Within DFT-HSE06, a (110) film of Hf3MoRu2 (about 11 Å thick, with Fe for the outermost Ru) (remark: doubtful) is found to have a magnetization M of 0.45 Bohr magnetons per atom.
Within MACE-MPA-0 (machine-learned potential), CoCu3 (space group No. 187) is found to have a volume of 11.7 Å^3/atom.
HfZrCN (space group No. 156) was studied in optB88-vdW, where its calculated energy gap equals 0.00 eV.
the FePt4Pd(1 1 0) surface (space group No. 123) (7.7 Å film) was studied in EAM (force field), where its E_surf equals 2.33 J/m^2.